Computed values

Pd5Te (Cmmm), Va(Pd)⁰ center (site 1 of 3), 36-atom cell, Pd-rich by DFT (r2SCAN) => defect formation energy 0.08 eV
WSn3S5Se3 (Cm), W(Sn)⁰ center (next to 5 S and 1 Se), 24-atom cell, from the pure elements by hybrid DFT (HSE06) (remark: doubtful: it includes the strain energy of another functional's geometry) => defect formation energy -0.94 eV
Hf2ZrNbN4 (I-4m2), Va(N)⁰ center (next to 3 Hf, 1 Nb and 2 Zr), 32-atom cell, from the pure elements by DFT (PBEsol) (remark: doubtful) => defect formation energy 3.03 eV
ordered Ge0.125Si0.875 (P1), Ge(Si)⁰ center (site 5 of 14), 32-atom cell, Si-rich by hybrid DFT (HSE06) (remark: doubtful: it includes the strain energy of another functional's geometry) => defect formation energy 0.02 eV
HgGa2Se2Te2 (C2), Ar(i)⁰ center, 35-atom cell, from the pure elements by DFT (PBEsol) => defect formation energy 2.05 eV
Ca2MnPt4Ga3 (P-4m2), neutral Ca-on-Pt antisite (site 2 of 3), 30-atom cell, from the pure elements by DFT (PBEsol) => defect formation energy 2.08 eV
ScNi2Si (P63/mmc), neutral Ni vacancy, 32-atom cell, from the pure elements by DFT (r2SCAN) => defect formation energy 1.47 eV
Sc2Pt3Al (R-3m), O(i)⁰ center, 24-atom cell, from the pure elements by DFT (PBEsol) => defect formation energy -2.89 eV
MnFeSi (P3m1), Va(Mn)⁰ center (8-fold site), 36-atom cell, from the pure elements by PET-OMat-S (machine-learned potential) (remark: not the ground state) => defect formation energy 1.16 eV
La7YCo3 (P3), Va(La)⁰ center (site 2 of 3), 33-atom cell, from the pure elements by hybrid DFT (HSE06) (remark: doubtful: it includes the strain energy of another functional's geometry) => defect formation energy 1.01 eV
Ti3PtSi4 (Pm), neutral Ti vacancy (site 2 of 3), 32-atom cell, from the pure elements by DFT (PBEsol) => defect formation energy 1.91 eV
Mg2VIn3S8 (R-3m), Va(S)⁰ center (next to 2 In, 1 Mg and 1 V), 28-atom cell, from the pure elements by DFT (PBEsol) => defect formation energy 2.41 eV
In3Al4P4Sb3 (R3m), Va(Sb)⁰ center (site 2 of 3), 42-atom cell, from the pure elements by PET-OMat-S (machine-learned potential) => defect formation energy -0.27 eV
InGa5P2As4 (Cm), Va(Ga)⁰ center (site 4 of 5), 36-atom cell, from the pure elements by MACE-MPA-0 (machine-learned potential) => defect formation energy 2.71 eV
Ta4NbVN6 (P-6), neutral vanadium-on-Ta antisite defect (site 1 of 3), 36-atom cell, from the pure elements by DFT (r2SCAN) => defect formation energy 0.37 eV
YRhPtSi2 (I-4m2), Rh(Pt)⁰ center, 25-atom cell, from the pure elements by BEEF-vdW (remark: doubtful: it includes the strain energy of another functional's geometry) => defect formation energy -0.29 eV